Simulation summary

the gas-phase dissociation Ni(dmae)2 → Ni(dmae) + dmae (dmae: 2-dimethylaminoethoxo) was studied in ωB97M-V//ωB97X-D3(BJ) (remark: not checked against measurements; the double hybrid and the other functionals disagree), where its bond cleavage energy at 0 K equals 4.45 eV.
Within r2SCAN+rVV10, a 5-layer stack of MoSe2 in AbA BcB CaC AbA CaC stacking (sites labeled bottom to top, uppercase for anions and lowercase for cations) is found to have an in-plane lattice constant held at the single-layer value of 3.302 Å, an electrostatic potential step Δφ across the slab (vacuum above minus below) of -99.3 mV and a vertical 2D polarization (up is positive) of -0.879 pC/m.
Within binary-encounter-Bethe (BEB) theory on G0W0 levels//ωB97X-D3(BJ), gaseous Si3H8 (name: trisilane) (remark: this method missed its lab check) is found to have a peak total electron-impact ionisation cross-section of 13.9 Å².
A C atom (in C5H5Mg; bonded to H, 2 C and Mg; one of 5 alike) of the adsorbed product of the step Si-H* + MgCp2 → Si-Mg(C5H5)* + CpH on Si0.5Ge0.5(100)-(2×1) with the dangling bond of every dimer atom saturated by one H (areal coverage of 0.82 per square nanometer) was studied in HSE06 ΔSCF on r2SCAN+rVV10 geometries (remark: its lab check passed, but had no case like this; one random arrangement of the alloy; the product may have lower forms), where its C 1s binding energy (referenced to the vacuum level of the adsorbate-free surface, calibrated to one measured line) equals 289.49 eV.
Within r2SCAN with HSE06 band edges, Rh on C's site in Si2CN4 [Aea2] (remark: a further charge may be stable) is found to have a most positive stable charge state of 1 e.
Within HSE06 ΔSCF on r2SCAN geometries, amorphous InGaZnO4 cooled from the melt at 3 K/ps (defect-free, melt-quenched sample 6) (remark: such values missed their lab check; a learned potential made the glass) is found to have a change in the mean O 1s − In 3d binding energy difference relative to crystalline In2O3 of 0.09 eV, a shift of the average ΔBE (O 1s − Ga 2p) from its value in crystalline β-Ga2O3 of -0.29 eV and a change in the mean O 1s − Zn 2p binding energy difference relative to crystalline ZnO of -0.34 eV.
The etch step (*Ge)(*GeH)2Ge(OH) + H2O(g) + NH3(g) → (*GeH)2Ge(OH)2 + *GeH + NH3(g) (H2O breaking the Ge-Ge back bond, with NH3 as the proton's relay) on H-terminated Ge(110) (one H per surface Ge atom) (1.36 nm² slab model) was studied in rev-vdW-DF2//r2SCAN+rVV10 (remark: r2SCAN+rVV10 missed its lab check on barriers; a higher saddle may lie on the way; the saddle covers only a later part of the step; the saddle covers only part of the step), where its ΔE‡_rev (adsorbed products → TS) equals 0.76 eV.
Within optB88-vdW//rev-vdW-DF2, the reaction NiCp2(g) + 3 SiH2Cl2(g) → NiSi(s) + 2 CpH(g) + 2 SiHCl3(g) + H2(g) (remark: this method missed its lab check, putting depositions too far uphill) is found to have an electronic energy change of the reaction, ΔE of -2.01 eV, a Gibbs reaction energy at 200 °C, all gases at 1 bar each of -2.40 eV, a Gibbs reaction energy at 300 °C, all gases at 1 bar each of -2.49 eV and a Gibbs reaction energy at 400 °C, all gases at 1 bar each of -2.59 eV.
SiCl3 adsorbed on the Si-terminated Mo3Si(110) surface pre-covered by 11.8 O nm⁻² (lateral cell area: 1.35 nm²) was studied in optB88-vdW//rev-vdW-DF2 (remark: the same calculation in rev-vdW-DF2 missed its lab check on clean surfaces; the surface itself rearranges; the layer has a lower arrangement that the search missed), where its energy of formation from HCl(g), SiH4(g) and H2(g) equals -3.26 eV.
An O atom (in C9H21O3Ti; bonded to C and Ti) of the adsorbed product of the step Ti(OiPr)4 → Ti(OiPr)3* + OiPr* on pristine (-111) facet of m-HfO2 (areal coverage of 0.76 per square nanometer) was studied in r2SCAN+rVV10 (remark: the product may have lower forms), where its length of the O–C bond equals 1.42 Å, its length of the O–Ti bond equals 1.78 Å and its z − z(top heavy atom of the adsorbate-free surface) equals 2.6 Å.
O interstitial near the SiO2/Si3N4 interface (interface 2, depth 1.5 Å (a-Si3N4), coordinated by 3 Si at charge +2 and by 2 Si at charge -2, EF = a-Si3N4 VBM, O2 reference molecules) was studied in HISS (remark: one site in one model; the defect moves or rebonds away from this site; its depth differs with its charge; not checked against measurements), where its E_f (q = -1) equals 2.93 eV and its E_f (q = -2) equals 4.89 eV.
Within r2SCAN-D4/SMD//B3LYP-D4, the aqueous cleavage of the Si-Si bond of SiH(SiH3)F-SiH3 (a cluster model of silicon) by water (helped by H3PO4) (3 further explicit waters, etchant at 1 mol/L, associative path) (remark: this method missed its lab check; in ωB97M-V/SMD it lies below a neighboring minimum, so is no barrier from that side) is found to have a G(TS3, 3 H transfers) − ΣG(isolated reactants) at 25 °C of 82.9 kJ/mol.